{"compound": "HfTiSi (hafnium titanium silicide)", "space_group": "P-62m", "method": "HISS", "density of states within about 0.2 eV of the Fermi level [states/eV per atom]": 0.337}
{"compound": "Hf2C", "space_group": "R-3m", "method": "r²SCAN", "density of states within about 0.2 eV of the Fermi level [states/eV per atom]": 0.589, "mean Fermi velocity [10⁵ m/s]": 3.877, "Drude plasma energy (mean over directions) [eV]": 4.196, "Drude plasma energy (in the basal plane) [eV]": 4.449, "Drude plasma energy (along c) [eV]": 3.637, "resistivity times mean free path, ρλ (mean over directions) [10⁻¹⁶ Ω m²]": 12.23}
{"compound": "Pt3Sb (platinum antimonide)", "space_group": "P63/mmc", "method": "MS-B86bl", "density of states within about 0.2 eV of the Fermi level [states/eV per atom]": 0.735}
{"compound": "InSnCu4", "space_group": "F-43m", "system": "on the lattice of InNbCu4", "method": "GGA-PBEsol", "density of states within about 0.2 eV of the Fermi level [states/eV per atom]": 0.232}
{"compound": "YNiSi (yttrium nickel silicide)", "space_group": "P63/mmc", "method": "r²SCAN", "density of states within about 0.2 eV of the Fermi level [states/eV per atom]": 0.849, "shear modulus (Hill average) [GPa]": 44.81, "Young's modulus (Hill average) [GPa]": 118.8, "elastic constant C11 [GPa]": 189.7, "elastic constant C12 [GPa]": 102.7, "elastic constant C13 [GPa]": 85.28}
{"compound": "LaCo2B2 (lanthanum cobalt boride)", "space_group": "I4/mmm", "method": "SG4", "density of states within about 0.2 eV of the Fermi level [states/eV per atom]": 0.431, "Drude plasma energy (mean over directions) [eV]": 3.915, "Drude plasma energy (in the basal plane) [eV]": 3.576, "Drude plasma energy (along c) [eV]": 4.518, "resistivity times mean free path, ρλ (mean over directions) [10⁻¹⁶ Ω m²]": 13.81, "resistivity times mean free path, ρλ (in the basal plane) [10⁻¹⁶ Ω m²]": 16.12}
{"compound": "Fe9Ge (iron germanide)", "space_group": "C2/m", "system": "at 20 GPa", "method": "r²SCAN", "density of states within about 0.2 eV of the Fermi level [states/eV per atom]": 0.393, "spin polarisation near the Fermi level [%]": -0.98, "largest spin moment on one atom [μB]": 2.607}
{"compound": "V4WRu", "space_group": "Cmmm", "system": "-3% biaxial strain in the (001) plane", "method": "AM05", "density of states within about 0.2 eV of the Fermi level [states/eV per atom]": 0.502}